Relaxed structures from a DFT study of the aqueous cleavage of the Mo-O bond of MoO2(OH)-OMoO2OH (a cluster model of MoO3) by F⁻; 1 further explicit water

They can include metastable forms and fragments. Learned potentials proposed many of the starting structures.

The reactants' complex (1 F, 4 H, 2 Mo and 8 O atoms, charge -1, singlet), relaxed in B3LYP-D4 in a continuum of water:
15
pbc="F F F"
O -0.6 -0.142 2.633
Mo 0.944 -0.2 1.914
O 2.118 -0.427 3.134
O 1.294 1.386 1.047
O 1.013 -1.632 0.717
Mo 0.002 -2.332 -0.749
O -1.561 -2.794 -0.195
O -0.162 -1.092 -1.995
O 0.798 -3.709 -1.412
F -1.55 0.883 -2.029
O -0.609 2.637 -0.15
H 0.544 1.904 0.571
H -0.982 0.041 -2.02
H -0.29 3.429 -0.611
H -0.96 2.049 -0.855

The products' complex (1 F, 4 H, 2 Mo and 8 O atoms, charge -1, singlet), relaxed in B3LYP-D4 in a continuum of water:
15
pbc="F F F"
O 0.02 -3.682 -1.167
Mo -0.081 -2.073 -0.592
O 0.621 -1.005 -1.721
O 0.843 -1.955 1.015
O -1.868 -1.648 -0.36
Mo 1.678 1.765 0.508
O 2.079 0.313 1.384
O 2.185 3.12 1.437
O -0.036 1.854 0.291
F 2.559 1.785 -1.17
O -2.454 0.868 -0.464
H 1.327 -1.088 1.206
H -1.608 1.279 -0.162
H -2.148 -0.664 -0.397
H -3.118 1.129 0.193

An intermediate (1 F, 4 H, 2 Mo and 8 O atoms, charge -1, singlet), relaxed in B3LYP-D4 in a continuum of water:
15
pbc="F F F"
O 1.119 -1.802 -1.723
Mo 1.406 -0.082 -1.734
O 2.95 0.283 -2.432
O 0.128 0.709 -2.615
O 1.27 0.498 0.064
Mo 0.063 0.523 1.532
O -0.058 2.195 1.821
O 1.077 -0.044 2.773
O -1.548 0.801 -0.236
F -1.624 0.001 2.302
O -0.304 -1.685 0.793
H -1.24 -1.932 0.72
H -2.165 1.532 -0.075
H 0.108 -1.945 -0.059
H -1.181 0.949 -1.132
